According to DFT-PBE, tungsten molybdenum boride (WMoB2) (Amm2) has a cell volume per atom of 10.4 Å3/atom. At the r2SCAN+rVV10 level, lanthanum rhodium hydride (LaRhH5) (Immm) shows a maximum-to-median ratio of the three principal plasma frequencies of 9.4. According to r2SCAN+rVV10, CaNH (I4mm) has a ΔHf of -0.93 eV atom⁻¹. According to DFT-PBEsol, the Mg-Ag-In compound Mg2Ag2In (R3m) has a density of 6.66 g cm⁻³ and a DOS at EF of 0.21 per eV per atom. At the a learned potential, on a structure that the potential relaxed and DFT didn't level, lead bismuth oxide (Pb3Bi2O3) (P2_1/m) shows a mean atomic volume of the structure optimised with a machine-learned potential and not with DFT of 25.79 Å3/atom, a MLFF formation energy E_form of the MLFF-optimised structure without DFT re-optimisation of -0.767 eV atom⁻¹ and a MLP-predicted formation energy with respect to competing phases for a structure relaxed by the MLP only, without DFT of 81 meV atom⁻¹. At the DFT-r2SCAN level, B2 IrGa shows a net spin moment of 0.00 Bohr magnetons per atom. According to DFT-r2SCAN, O3-NaScO2 (remark: without LO-TO splitting) has a maximum zone-center phonon frequency (no LO-TO splitting) of 542 cm^-1. According to DFT-r2SCAN, Tl2Pd3S4 (Fmmm) has a density of 6.96 g cm⁻³, an energy relative to competing phases of 19 meV atom⁻¹ and a crystal binding energy relative to isolated atoms of 3.60 eV atom⁻¹.